Computed values

orthorhombic Cu2Al (No. 71)
functional: HSE06
calculated Eg: 0.00 eV

hexagonal YRu3AlSn (No. 194)
functional: HSE06
calculated Eg: 0.00 eV

monoclinic C28H20N2O2S2 (No. 14), pressure: 1.5 GPa
functional: DD-r2SCANH
calculated Eg: 2.36 eV

Si2H2Cl4 (P21/c), at 1 GPa
functional: MVS
calculated Eg: 5.39 eV

cubic PdPt3In4 (No. 229), under uniaxial strain of +1.5% in the [110] direction, other dimensions fixed
functional: HSE06
calculated Eg: 0.00 eV

orthorhombic Mg3STe2 (No. 44)
functional: r2SCAN0
calculated Eg: 3.85 eV

rocksalt zinc sulphide (No. 225), rock-salt (B1) input geometry
functional: LDA
calculated Eg: 0.00 eV
experiment: ZnS (β, F-43m): band gap 3.6 eV (0 K)

tetragonal V3Cr5 (No. 123), -1% biaxial strain parallel to (110)
functional: GGA-PBEsol
calculated Eg: 0.00 eV

cubic RhPtAgAl (No. 216)
functional: PBEsol+DMFT
calculated Eg: 0.00 eV

monoclinic C5H5Cl3Ti (No. 11), pressure: 1.5 GPa
functional: rVV10
calculated Eg: 2.33 eV

LaY5Sc2O12 (P1), at 6 GPa
functional: GGA-PBEsol
calculated Eg: 4.48 eV

BaAg2InSe4 (I-42m)
functional: HSE06
calculated Eg: 0.00 eV

tetragonal Ti2MnAu2CoAl2 (No. 115)
functional: PBEsol+DMFT
calculated Eg: 0.00 eV

Ag2BiAsSe4 (Imma)
functional: HSE06
remark: doubtful
calculated Eg: 0.30 eV

C6H4F8N2O6 (P-1), -0.5% uniaxial strain along [100]
functional: r2SCAN+rVV10
calculated Eg: 4.79 eV

cubic MnHfF6 (No. 225), spin arrangement: tetrahedral
functional: GGA-PBEsol
calculated Eg: 2.73 eV

Cd6HfO8 (Fm-3m), at 2 GPa
functional: HSE12s
calculated Eg: 1.89 eV

CuAs2O6 (P-1)
functional: WC
calculated Eg: 0.71 eV

hexagonal MgCdZnSe3 (No. 186), pressure: 6 GPa
functional: evGW0@r2SCAN
calculated Eg: 2.71 eV

C3H4I2O2 (P21/c), at 1.5 GPa
functional: HSE06+D3
calculated Eg: 3.73 eV

SbS2 (C2/m), -1.5% biaxial strain in the (001) plane
functional: HSE06+D3(BJ)
calculated Eg: 1.77 eV

rhombohedral Pd3Pb4 (No. 166), same cell size and shape as Pd3Sn4
functional: vdW-DF2
calculated Eg: 0.00 eV

monoclinic CrPt2 (No. 8), same cell size and shape as CrIr2
functional: r²SCAN
remark: doubtful
calculated Eg: 0.00 eV

MgGa2Te4 (Aem2)
functional: HSE06
calculated Eg: 1.74 eV